First-principles data

Calculations on monoclinic C2O6Th (C2/c, No. 15) with r2SCAN + spin-orbit coupling yield a spin-splitting energy ΔE (VB) of 0.00 meV, a k-linear spin-splitting coefficient of the valence band of 0.00 eV Å, an energy separation of the spin-split conduction bands of 0.00 meV and a spin-splitting parameter α of the conduction band of 0.00 eV Å.
With r2SCAN + spin-orbit coupling, we obtain for orthorhombic Cs2Pd3Se4 (Fmmm, No. 69) a spin-splitting energy ΔE (VB) of 0.00 meV, a k-linear spin-splitting coefficient of the valence band of 0.00 eV Å, an energy separation of the spin-split conduction bands of 0.00 meV and a spin-splitting parameter α of the conduction band of 0.00 eV Å.
With r2SCAN + spin-orbit coupling, we obtain for monoclinic Ag2Se3Si (P2_1/c, No. 14) a spin-splitting energy ΔE (VB) of 0.00 meV, a k-linear spin-splitting coefficient of the valence band of 0.00 eV Å, an energy separation of the spin-split conduction bands of 0.00 meV and a spin-splitting parameter α of the conduction band of 0.00 eV Å.
With r2SCAN + spin-orbit coupling, we obtain for triclinic ClCsF8H2 (P-1, No. 2) a spin-splitting energy ΔE (VB) of 0.00 meV, a k-linear spin-splitting coefficient of the valence band of 0.00 eV Å, an energy separation of the spin-split conduction bands of 0.00 meV and a spin-splitting parameter α of the conduction band of 0.00 eV Å.
Calculations on monoclinic C12H8CdCl2N2 (C2/c, No. 15) with r2SCAN + spin-orbit coupling yield a spin-splitting energy ΔE (VB) of 0.00 meV, a k-linear spin-splitting coefficient of the valence band of 0.00 eV Å, an energy separation of the spin-split conduction bands of 0.00 meV and a spin-splitting parameter α of the conduction band of 0.00 eV Å.
Calculations on cubic Cl6Cs2LiTl (Fm-3m, No. 225) with r2SCAN + spin-orbit coupling yield a spin-splitting energy ΔE (VB) of 0.00 meV, a k-linear spin-splitting coefficient of the valence band of 0.00 eV Å, an energy separation of the spin-split conduction bands of 0.00 meV and a spin-splitting parameter α of the conduction band of 0.00 eV Å.
Calculations on BaLaF5 (C2/c) with r2SCAN + spin-orbit coupling yield a spin-splitting energy ΔE (VB) of 0.00 meV, a k-linear spin-splitting coefficient of the valence band of 0.00 eV Å, an energy separation of the spin-split conduction bands of 0.00 meV and a spin-splitting parameter α of the conduction band of 0.00 eV Å.
With r2SCAN + spin-orbit coupling, we obtain for tetragonal AuH3K (I4/mmm, No. 139) a spin-splitting energy ΔE (VB) of 0.00 meV, a k-linear spin-splitting coefficient of the valence band of 0.00 eV Å, an energy separation of the spin-split conduction bands of 0.00 meV and a spin-splitting parameter α of the conduction band of 0.00 eV Å.
With r2SCAN + spin-orbit coupling, we obtain for trigonal Cl9Ge2PbRb3 (P-3m1, No. 164) a spin-splitting energy ΔE (VB) of 0.00 meV, a k-linear spin-splitting coefficient of the valence band of 0.00 eV Å, a conduction-band spin-orbit splitting ΔSO of 0.82 eV, an energy separation of the spin-split conduction bands of 0.00 meV and a spin-splitting parameter α of the conduction band of 0.00 eV Å.
Calculations on C3H4LiN7O (P-1) with r2SCAN + spin-orbit coupling yield a spin-splitting energy ΔE (VB) of 0.00 meV, a k-linear spin-splitting coefficient of the valence band of 0.00 eV Å, an energy separation of the spin-split conduction bands of 0.00 meV and a spin-splitting parameter α of the conduction band of 0.00 eV Å.
Calculations on orthorhombic F16Ga2Sr5 (Ccce, No. 68) with r2SCAN + spin-orbit coupling yield a spin-splitting energy ΔE (VB) of 0.00 meV, a k-linear spin-splitting coefficient of the valence band of 0.00 eV Å, an energy separation of the spin-split conduction bands of 0.00 meV and a spin-splitting parameter α of the conduction band of 0.00 eV Å.
Calculations on orthorhombic LiPaPbS4 (Imma, No. 74) with r2SCAN + spin-orbit coupling yield a spin-splitting energy ΔE (VB) of 0.00 meV, a k-linear spin-splitting coefficient of the valence band of 0.00 eV Å, an energy separation of the spin-split conduction bands of 0.00 meV and a spin-splitting parameter α of the conduction band of 0.00 eV Å.
With r2SCAN + spin-orbit coupling, we obtain for Pb4IF7 (Cmcm) a spin-splitting energy ΔE (VB) of 0.00 meV, a k-linear spin-splitting coefficient of the valence band of 0.00 eV Å, an energy separation of the spin-split conduction bands of 0.00 meV and a spin-splitting parameter α of the conduction band of 0.00 eV Å.
With r2SCAN + spin-orbit coupling, we obtain for triclinic C13H18ClNO2 (P-1, No. 2) a spin-splitting energy ΔE (VB) of 0.00 meV, a k-linear spin-splitting coefficient of the valence band of 0.00 eV Å, an energy separation of the spin-split conduction bands of 0.00 meV and a spin-splitting parameter α of the conduction band of 0.00 eV Å.
With r2SCAN + spin-orbit coupling, we obtain for orthorhombic Ag2K2Se4Zr (C222, No. 21) a spin-splitting energy ΔE (VB) of 0.00 meV, a k-linear spin-splitting coefficient of the valence band of 0.06 eV Å and an energy separation of the spin-split conduction bands of 0.00 meV.
Calculations on CaPtTeO6 (P-31c) with r2SCAN + spin-orbit coupling yield a spin-splitting energy ΔE (VB) of 0.00 meV, a k-linear spin-splitting coefficient of the valence band of 0.00 eV Å, an energy separation of the spin-split conduction bands of 0.00 meV and a spin-splitting parameter α of the conduction band of 0.00 eV Å.